{"compound": "orthorhombic Eu2 F3 H1", "space_group": "Pmn2_1", "method": "GGA-PBEsol", "ΔE(f → empty bands) in the Hubbard-I limit [eV]": 2.6}
{"compound": "orthorhombic Eu2 Pd1 Rh1", "space_group": "Amm2", "method": "GGA-PBEsol", "ΔE(f → empty bands) in the Hubbard-I limit [eV]": 6.5}
{"compound": "La3SmAl2", "space_group": "Pmc21", "method": "GGA-PBEsol", "ΔE(f → empty bands) in the Hubbard-I limit [eV]": 5.2}
{"compound": "SmAl2Sn2", "space_group": "P-3m1", "method": "GGA-PBEsol", "ΔE(f → empty bands) in the Hubbard-I limit [eV]": 6.0}
{"compound": "orthorhombic Pb2 Sm1 Tl1", "space_group": "Cmcm", "method": "GGA-PBEsol", "ΔE(f → empty bands) in the Hubbard-I limit [eV]": 5.8}
{"compound": "tetragonal Be2 Ir2 U1", "space_group": "I4/mmm", "method": "GGA-PBEsol", "ΔE(f → empty bands) in the Hubbard-I limit [eV]": 2.7}
{"compound": "trigonal Eu1 O6 Ta1 Ti1", "space_group": "P312", "method": "GGA-PBEsol", "ΔE(f → empty bands) in the Hubbard-I limit [eV]": 8.3}
{"compound": "B-type neodymium(III) oxide", "method": "GGA-PBEsol", "ΔE(f → empty bands) in the Hubbard-I limit [eV]": 5.9}